Simulation summary

- ZnSiN2 in R-3m, on the lattice of ZnCN2: r2SCAN reflectance at 589 nm 50.18 %, refractive index at 589 nm 3.845, extinction coefficient at 589 nm 2.720, refractive index at 193 nm 1.752, extinction coefficient at 193 nm 1.159; vs measured: ZnSiN2 (Pna21): refractive index 2.179 (film, at 676.4 nm, in the basal plane, TE min guided mode, assumed to be n_x)
- tetragonal InAg6Al intermetallic in P4/mmm, tetragonal: GAM (remark: without LO-TO splitting) top optical phonon 239 cm-1
- orthorhombic C4NNa4P3 in Pmm2, orthorhombic: HSE06 volume 20.9 Å³/atom
- Sn2SiSe3S in Cm, Cm order with 33% unlike pairs: MACE-MPA-0 (machine-learned potential) energy relative to the Cm order with 56% unlike pairs -10.92 meV/atom
- In2PSb in P-4m2: LDA (remark: without LO-TO splitting) top optical phonon 215 cm-1
- HfSn2SiO8 in Pmmn: PBEsol energy of formation -2.42 eV/atom
- cubic PtCo3Al4 intermetallic in Im-3m, cubic: HSE06 net moment 0.45 μB/atom
- Ca4Au2O in P21/m: r2SCAN density of states within about 0.4 eV of the Fermi level 0.427 states/eV per atom